Relaxed structures from a DFT study of Al on Zn's site next to Li on Zn's site in InGaZnO4 (P2/m)

They can include metastable forms and reference structures, such as a clean host or a free molecule. Learned potentials proposed many of the starting structures, and made any amorphous part.

A periodic cell (AlGa24In24LiO96Zn22, charge +1, net moment 1 μB), relaxed in HSE06:
168
Lattice="-6.6269 -7.6318 8.5523 -6.6422 7.5823 -8.6074 -3.3892 -9.5682 -8.6349" pbc="T T T"
O -9.967 -1.959 -14.934
Ga -8.352 -2.918 -14.733
O -6.731 -5.791 -12.793
O -8.356 -2.917 -12.794
O -9.997 -0.07 -12.803
O -13.353 -5.81 -12.717
O -10.039 -5.758 -12.709
O -11.648 -2.951 -12.7
O -8.319 2.814 -12.655
In -8.368 -4.825 -11.69
In -10.009 -1.969 -11.688
In -6.692 -1.956 -11.651
In -8.337 0.898 -11.662
In -11.665 -4.828 -11.615
O -11.687 -6.763 -10.671
O -6.716 -3.885 -10.682
O -8.371 -1.017 -10.665
O -8.374 -6.725 -10.566
O -10.001 -3.864 -10.552
Zn -11.668 -6.752 -8.678
Zn -5.041 -6.72 -8.713
Zn -6.688 -3.864 -8.7
Zn -8.337 -1.007 -8.682
Ga -13.346 -9.634 -8.621
Ga -6.745 -9.612 -8.602
Ga -8.373 -6.741 -8.617
Ga -10.017 -3.875 -8.604
Ga -5.022 -0.996 -8.589
Ga -6.67 1.858 -8.583
Ga -8.262 4.757 -8.634
O -13.402 -7.745 -8.48
O -6.756 -7.716 -8.43
O -8.406 -4.855 -8.411
O -10.064 -1.986 -8.409
O -9.962 -7.681 -8.314
O -11.618 -4.802 -8.328
O -4.982 -4.784 -8.298
O -6.629 -1.922 -8.296
O -8.281 0.941 -8.283
O -6.697 3.754 -8.348
O -13.373 -9.631 -6.492
O -15.02 -6.777 -6.495
O -8.389 -6.752 -6.461
O -10.042 -3.889 -6.462
O -11.69 -1.019 -6.453
O -5.041 -1.007 -6.452
O -8.51 4.627 -6.526
O -6.742 -9.621 -6.445
O -11.606 -6.702 -6.379
O -3.397 -3.862 -6.447
O -13.25 -3.845 -6.359
O -6.698 1.845 -6.432
O -9.93 1.95 -6.408
O -9.964 -9.557 -6.342
O -4.966 -6.68 -6.338
O -6.608 -3.812 -6.335
O -8.265 -0.949 -6.336
O -4.914 4.766 -6.299
Ga -8.359 -10.554 -6.225
Ga -9.989 -7.676 -6.165
Ga -11.638 -4.82 -6.162
Ga -4.997 -4.795 -6.162
Ga -6.645 -1.928 -6.154
Zn -11.665 -10.553 -6.1
Zn -5.045 -10.537 -6.081
Zn -13.318 -7.692 -6.074
Zn -6.682 -7.674 -6.085
Ga -3.357 -7.653 -6.144
Zn -8.325 -4.81 -6.089
Zn -9.982 -1.949 -6.075
Ga -8.304 0.934 -6.14
Zn -6.668 3.784 -6.059
Zn -3.337 -1.926 -6.04
Zn -4.991 0.92 -6.019
O -9.978 -13.378 -4.262
O -8.35 -10.566 -4.253
O -10.003 -7.665 -4.217
O -11.637 -4.833 -4.216
O -4.994 -4.81 -4.216
O -13.281 -1.971 -4.217
O -6.653 -1.923 -4.21
O -8.336 0.94 -4.2
O -11.653 -10.516 -4.113
O -13.286 -7.666 -4.095
O -6.656 -7.652 -4.092
O -8.297 -4.794 -4.098
O -9.946 -1.946 -4.085
O -3.312 -1.911 -4.055
O -11.562 0.915 -4.077
O -4.968 0.927 -4.038
In -11.679 -12.446 -3.172
In -8.379 -12.423 -3.067
In -9.999 -9.578 -3.123
In -6.688 -9.573 -3.117
In -11.642 -6.724 -3.07
In -8.333 -6.712 -3.114
In -5.007 -6.704 -3.11
In -13.284 -3.875 -3.118
In -9.969 -3.868 -3.106
In -6.63 -3.834 -3.135
In -3.359 -3.827 -3.063
In -11.618 -1.015 -3.081
In -8.299 -0.987 -3.109
In -1.672 -0.963 -3.059
In -6.642 1.875 -3.066
In -4.988 -0.999 -3.018
In -9.958 1.838 -2.972
In -3.33 1.881 -3.02
O -11.665 -14.347 -2.158
O -6.719 -11.465 -2.08
O -8.356 -8.628 -2.104
O -9.981 -5.768 -2.066
O -3.381 -5.755 -2.055
O -11.635 -2.939 -2.081
O -5.024 -2.921 -2.055
O -6.683 -0.048 -2.058
O -8.396 -14.334 -1.992
O -10.023 -11.498 -2.008
O -11.643 -8.629 -1.98
O -5.021 -8.593 -1.96
O -13.3 -5.76 -1.969
O -6.659 -5.725 -1.983
O -8.277 -2.912 -1.978
O -1.653 -2.866 -1.937
O -9.937 -0.08 -1.934
O -3.323 -0.028 -1.909
Zn -6.687 -11.465 -0.091
Zn -8.322 -8.599 -0.113
Zn -3.36 -5.788 -0.084
Zn -9.954 -5.749 -0.074
Ga -6.662 -5.713 -0.099
Zn -11.586 -2.905 -0.097
Ga -8.275 -2.911 -0.092
Li -5.078 -2.832 -0.13
Zn -6.613 -0.058 -0.072
Ga -8.371 -14.345 -0.033
Ga -10.012 -11.486 -0.047
Ga -5.037 -8.606 -0.019
O -8.404 -12.463 0.143
O -10.033 -9.603 0.147
O -3.294 -3.755 0.057
O -11.682 -6.738 0.156
O -5.101 -6.708 0.235
O -1.7 -0.978 0.237
O -9.968 -15.268 0.265
O -6.627 -9.526 0.298
O -8.21 -6.65 0.34
O -8.344 -1.068 0.251
O -11.568 -0.973 0.29
O -6.737 -3.892 0.391
O -9.856 -3.789 0.35
O -4.932 -0.981 0.376
O -9.902 -5.719 2.234
O -8.243 -8.551 2.254
O -6.692 -5.641 2.334
O -8.221 -2.988 2.339
O -5.024 -2.974 2.309
Ga -6.641 -9.542 2.445
Zn -8.329 -12.42 2.517
Ga -8.283 -6.672 2.455
Zn -4.992 -6.677 2.545
Ga -9.919 -3.839 2.459
Al -6.644 -3.849 2.484
Ga -3.383 -3.835 2.69
O -8.315 -6.697 4.396
In -6.629 -5.734 5.462
O -6.65 -7.647 6.498
Zn -6.616 -7.62 8.481

A periodic cell (AlGa24In24LiO96Zn22), relaxed in HSE06:
168
Lattice="-6.6269 -7.6318 8.5523 -6.6422 7.5823 -8.6074 -3.3892 -9.5682 -8.6349" pbc="T T T"
O -9.954 -1.94 -14.948
Ga -8.348 -2.914 -14.736
O -13.356 -5.804 -12.866
O -6.729 -5.793 -12.79
O -8.36 -2.919 -12.795
O -9.999 -0.068 -12.799
O -10 -5.78 -12.693
O -11.644 -2.907 -12.688
O -8.327 2.818 -12.641
In -11.688 -4.84 -11.727
In -8.368 -4.826 -11.675
In -10.011 -1.968 -11.67
In -6.694 -1.956 -11.66
In -8.343 0.9 -11.653
O -11.715 -6.752 -10.714
O -6.715 -3.883 -10.68
O -8.368 -1.022 -10.663
O -8.366 -6.733 -10.557
O -10.019 -3.877 -10.566
Zn -11.681 -6.744 -8.724
Zn -5.039 -6.723 -8.708
Zn -6.687 -3.864 -8.696
Zn -8.343 -0.998 -8.677
Ga -13.353 -9.625 -8.647
Ga -6.743 -9.617 -8.596
Ga -8.375 -6.743 -8.614
Ga -10.03 -3.879 -8.625
Ga -5.021 -1.001 -8.593
Ga -6.675 1.855 -8.579
O -13.404 -7.738 -8.472
O -6.756 -7.714 -8.419
O -8.413 -4.852 -8.416
O -10.069 -1.992 -8.418
O -6.712 3.739 -8.364
O -9.978 -7.669 -8.328
O -11.628 -4.804 -8.326
O -4.976 -4.783 -8.309
O -6.628 -1.923 -8.299
O -8.284 0.942 -8.292
O -13.374 -9.626 -6.493
O -15.022 -6.767 -6.491
O -8.396 -6.752 -6.466
O -10.049 -3.892 -6.462
O -3.395 -3.863 -6.452
O -11.702 -1.033 -6.459
O -5.035 -1.018 -6.452
O -6.748 -9.618 -6.44
O -9.977 -9.546 -6.359
O -11.611 -6.698 -6.37
O -13.258 -3.847 -6.353
O -6.691 1.831 -6.429
O -8.359 4.7 -6.403
O -4.962 -6.679 -6.346
O -6.606 -3.82 -6.342
O -8.265 -0.966 -6.349
O -9.919 1.871 -6.333
O -4.9 4.771 -6.304
Ga -8.37 -10.553 -6.231
Ga -10 -7.67 -6.167
Ga -11.647 -4.818 -6.163
Ga -4.99 -4.795 -6.154
Ga -6.644 -1.934 -6.155
Zn -11.671 -10.549 -6.104
Zn -5.032 -10.514 -6.07
Zn -13.325 -7.686 -6.087
Zn -6.684 -7.675 -6.085
Ga -3.348 -7.642 -6.14
Zn -8.332 -4.808 -6.092
Zn -9.988 -1.953 -6.076
Ga -8.3 0.918 -6.143
Zn -3.336 -1.936 -6.022
Zn -4.991 0.912 -6.017
Zn -6.643 3.778 -6.046
O -10.012 -13.393 -4.267
O -8.36 -10.528 -4.255
O -10.004 -7.664 -4.219
O -11.647 -4.827 -4.212
O -4.995 -4.809 -4.212
O -13.292 -1.975 -4.203
O -6.662 -1.924 -4.215
O -8.305 0.913 -4.197
O -11.655 -10.517 -4.116
O -13.294 -7.667 -4.1
O -6.658 -7.641 -4.092
O -8.301 -4.791 -4.102
O -9.953 -1.945 -4.085
O -11.594 0.892 -4.084
O -3.311 -1.917 -4.042
O -4.968 0.918 -4.035
In -11.676 -12.449 -3.166
In -8.359 -12.436 -3.176
In -9.998 -9.581 -3.116
In -6.692 -9.566 -3.108
In -11.647 -6.724 -3.081
In -8.335 -6.709 -3.112
In -5.007 -6.7 -3.099
In -13.3 -3.873 -3.086
In -9.978 -3.867 -3.107
In -6.634 -3.832 -3.133
In -11.624 -1.014 -3.068
In -8.305 -0.987 -3.099
In -9.96 1.864 -3.092
In -6.641 1.869 -3.053
In -3.363 -3.826 -3.01
In -4.993 -1.004 -3.012
In -1.679 -0.978 -3.021
In -3.33 1.875 -3.024
O -11.671 -14.352 -2.153
O -6.723 -11.488 -2.124
O -8.357 -8.62 -2.098
O -9.986 -5.769 -2.07
O -11.636 -2.938 -2.075
O -5.046 -2.915 -2.059
O -8.38 -14.327 -2.034
O -10.004 -11.513 -2.032
O -11.645 -8.631 -1.986
O -5.028 -8.584 -1.952
O -13.295 -5.773 -1.972
O -3.385 -5.763 -2.044
O -6.668 -5.723 -1.979
O -8.288 -2.913 -1.978
O -9.943 -0.053 -1.954
O -6.683 -0.05 -2.049
O -1.676 -2.881 -1.903
O -3.331 -0.023 -1.907
Ga -8.367 -14.342 -0.078
Ga -10.004 -11.494 -0.073
Zn -6.688 -11.472 -0.137
Zn -8.321 -8.603 -0.105
Zn -9.956 -5.752 -0.078
Ga -6.662 -5.714 -0.092
Zn -3.359 -5.693 -0.06
Zn -11.612 -2.913 -0.085
Ga -8.278 -2.913 -0.09
Li -4.979 -2.874 -0.121
Zn -6.614 -0.06 -0.065
Ga -5.041 -8.598 -0.011
Ga -1.71 -2.882 0.043
O -8.398 -12.467 0.134
O -10.034 -9.613 0.13
O -9.957 -15.264 0.244
O -11.68 -6.746 0.155
O -5.101 -6.703 0.239
O -8.356 -1.065 0.237
O -1.72 -0.994 0.228
O -6.628 -9.54 0.282
O -8.215 -6.653 0.34
O -9.863 -3.796 0.344
O -11.565 -0.973 0.282
O -6.743 -3.895 0.391
O -3.307 -3.778 0.373
O -4.933 -0.976 0.37
O -8.245 -8.558 2.247
O -9.902 -5.722 2.242
O -6.699 -5.639 2.329
O -8.231 -2.981 2.326
O -5.076 -2.927 2.35
Ga -3.344 -3.815 2.404
Zn -8.331 -12.419 2.53
Ga -6.648 -9.552 2.459
Ga -8.282 -6.675 2.462
Zn -4.992 -6.681 2.534
Ga -9.917 -3.84 2.46
Al -6.651 -3.84 2.476
O -8.317 -6.711 4.401
In -6.636 -5.74 5.47
O -6.657 -7.648 6.513
Zn -6.635 -7.637 8.5
